crystal & system & method & remark & result \\
\hline
a-Si3N4 slab terminated by NH2 (4.3 nm⁻²) and NH (4.3 nm⁻²) & reaction N-H* + Hf(NMe2)4 → N-Hf(NMe2)3* + HNMe2 (Hf(NMe2)4 = tetrakis(dimethylamido)hafnium) at a full inhibitor layer of trichloro(propyl)silane (bound by Si(nPr)Cl3 + H* → SiC3H7Cl2* + HCl; 2.6 per nm²), less one molecule per cell,, surface cell area 1.16 nm² & rev-vdW-DF2//r2SCAN+rVV10 & not checked against measurements; its edge-sharing tetrahedra may be unusually reactive; one patch of a glass that a learned potential made; the slab has a lower form & transition-state level, with the zero of energy at the separated reactants 0.75 eV; energy barrier with respect to the adsorbed state 1.31 eV; shift of the transition-state energy by the inhibitor, inhibited less uninhibited surface, each at its best site 1.38 eV; reaction energy from the separated reactants to the adsorbed products 0.50 eV; reaction energy from the separated reactants to the separated products 0.34 eV \\
TiN (100), bare & reaction Ru(tmm)(CO)3 → Ru(tmm)(CO)2* + CO* (Ru(tmm)(CO)3 = tricarbonyl(trimethylenemethane)ruthenium) at a full inhibitor layer of trichloro(propyl)silane (bound by Si(nPr)Cl3 → SiC3H7Cl2* + Cl*; 1.7 per nm²), less one molecule per cell,, surface cell area 1.78 nm² & rev-vdW-DF2//r2SCAN+rVV10 & not checked against measurements; from a constrained structure, not a true saddle; its electronic state is in doubt & transition-state level, with the zero of energy at the separated reactants -0.06 eV; energy barrier with respect to the adsorbed state 0.93 eV; shift of the transition-state energy by the inhibitor, inhibited less uninhibited surface, each at its best site 0.24 eV \\
bare W(110) & reaction Hf(NMe2)4 → C8H23HfN4* + H* (by C-H scission; Hf(NMe2)4 = tetrakis(dimethylamido)hafnium) at a full inhibitor layer of N,N-dimethylaniline (bound by PhNMe2 → C8H10N* + ½ H2; 2.0 per nm²), less one molecule per cell,, 1.48 nm² cell & optB88-vdW//r2SCAN+rVV10 & not checked against measurements & transition-state level, with the zero of energy at the separated reactants -0.35 eV; energy barrier with respect to the adsorbed state 0.57 eV; shift of the transition-state energy by the inhibitor, inhibited less uninhibited surface, each at its best site 2.57 eV; reaction energy from the separated reactants to the adsorbed products -1.50 eV \\
amorphous SiO2 with 4.1 OH/nm² & reaction [C2H3O2]* + HfI4 → I* + [C2H3O2]HfI3 at a full inhibitor layer of acetic acid (bound by AcOH + OH* → C2H3O2* + H2O; 3.4 per nm²), less one molecule per cell,, surface cell area 1.45 nm² & r2SCAN+rVV10 & not checked against measurements; one patch of a glass that a learned potential made; the slab has a lower form & transition-state level, with the zero of energy at the separated reactants 0.34 eV; energy barrier with respect to the adsorbed state 1.73 eV; reaction energy from the separated reactants to the separated products 0.27 eV \\
amorphous HfO2 with 6.7 OH per nm² & reaction Hf(NMe2)4 → Hf(NMe2)3* + NMe2* (Hf(NMe2)4 = tetrakis(dimethylamido)hafnium), 1.19 nm² cell & r2SCAN+rVV10 & this method missed its lab check on barriers; one patch of a glass that a learned potential made & transition-state level, with the zero of energy at the separated reactants -2.21 eV \\
hydroxylated m-ZrO2(-111) with 4.5 bridging OH/nm² & reaction MoCl5 → MoCl4* + Cl* at a full inhibitor layer of bis(dimethylamino)dimethylsilane (bound by SiMe2(NMe2)2 + H* → SiC4H12N* + C2H7N; 2.3 per nm²), less one molecule per cell,, surface cell area 1.33 nm² & HSE06-D3(BJ)//r2SCAN+rVV10 & not checked against measurements; from a constrained structure, not a true saddle & transition-state level, with the zero of energy at the separated reactants -3.14 eV; energy barrier with respect to the adsorbed state 0.95 eV; shift of the transition-state energy by the inhibitor, inhibited less uninhibited surface, each at its best site 0.28 eV \\
hydrogenated amorphous silicon carbonitride (SiCN:H) with 21% H (modelled as Si46N32C26H28) & reaction Si-H + HF → Si-F + H2 of one molecule with one Si-H bond, at one 1.49 Å bond picked as typical, with the attacked Si bonded to H at 1.49, N at 1.80, C at 1.88 and C at 1.96 Å, and the leaving H to 1 Si & r2SCAN+rVV10 & barely checked against measurements; the glass is a bond-switching model; this glass's gap and easiest reactions may be those of defects; probably about 0.2 eV too low, to judge by coupled cluster on molecules & energy of the transition state with respect to the separated reactants (free molecule and glass) 1.08 eV; activation barrier ΔE‡ referenced to the molecule's most stable precursor state at the bond 1.65 eV \\
SiOCN glass (H atomic fraction 11%, model stoichiometry Si40O40N18C10H14) & reaction Si-N + HCl → Si-Cl + H-N of one molecule with one Si-N bond, at one Si–N bond (1.72 Å) chosen for its low-lying transition state, where the attacked Si has 1 O and 3 N neighbors and the leaving N has 1 H and 2 Si, at 116° and 116° to the bond & PBE0-D3(BJ) on r2SCAN+rVV10 geometries & barely checked against measurements; the glass is a bond-switching model; probably about 0.2 eV too low, to judge by coupled cluster on molecules; the highest of 2 saddles; the attacked bond doesn't fully break & energy of the transition state with respect to the separated reactants (free molecule and glass) -0.49 eV; activation barrier ΔE‡ referenced to the molecule's most stable precursor state at the bond 0.08 eV \\